According to PET-OMat-S (machine-learned potential), V5Al in Cmmm has a lowest optical phonon at the zone centre (negative if imaginary) of 141.1 cm⁻¹.
At the PBEsol level, MnGaAl in P42/mmc shows a lowest optical phonon at the zone centre (negative if imaginary) of 109.4 cm⁻¹.
At the PBEsol level, NaGdSe2 in R-3m shows a lowest optical phonon at the zone centre (negative if imaginary) of 109.1 cm⁻¹.
At the PBEsol level, Mg3N2 in No. 194 shows a lowest optical phonon at the zone centre (negative if imaginary) of 137.1 cm⁻¹.
At the PET-OMat-S (machine-learned potential) level, chalcopyrite AgGaTe2 (+3% biaxial strain in the (110) plane, other dimensions held) shows a lowest optical phonon at the zone centre (negative if imaginary) of 32.62 cm⁻¹.
According to PET-OMAD-S (machine-learned potential), Rb2LiIrI6 in P-3m1 (at 2 GPa) has a lowest optical phonon at the zone centre (negative if imaginary) of -25.98 cm⁻¹.
According to PET-OMAD-S+D3(BJ) (machine-learned potential), HfTeS4 in No. 12 has a lowest optical phonon at the zone centre (negative if imaginary) of 55.62 cm⁻¹.
According to HSE06, CaZr2TeO8 in No. 65 has a lowest optical phonon at the zone centre (negative if imaginary) of 106.5 cm⁻¹.
At the r2SCAN level, Ti4Ta4CrMo in P-1 (-3.6% biaxial strain in the (001) plane, other dimensions held) shows a lowest optical phonon at the zone centre (negative if imaginary) of 97.19 cm⁻¹.
At the r2SCAN level, YMn2Ga2C in No. 123 (-1% uniaxial strain along [100]) shows a lowest optical phonon at the zone centre (negative if imaginary) of 142.6 cm⁻¹.
At the PET-OMat-S (machine-learned potential) level, MgZn3S4 in No. 156 (on the lattice of MgCd3S4) shows a lowest optical phonon at the zone centre (negative if imaginary) of 52.41 cm⁻¹.
According to B3LYP, Cs2NaAlF6 in No. 225 has a lowest optical phonon at the zone centre (negative if imaginary) of 81.89 cm⁻¹.
At the rev-vdW-DF2 level, Sb2Se2Te in No. 166 (at 3 GPa) shows a lowest optical phonon at the zone centre (negative if imaginary) of 62.22 cm⁻¹.
At the r²SCAN+rVV10 level, CuZnBi in Cmcm shows a lowest optical phonon at the zone centre (negative if imaginary) of 40.97 cm⁻¹.
At the PET-OMAD-S (machine-learned potential) level, RuAl2 in No. 139 (+1.5% uniaxial strain along [001]) shows a lowest optical phonon at the zone centre (negative if imaginary) of 228.8 cm⁻¹.
According to HSE06, GeSi3C3Sn in No. 160 has a lowest optical phonon at the zone centre (negative if imaginary) of 84.49 cm⁻¹.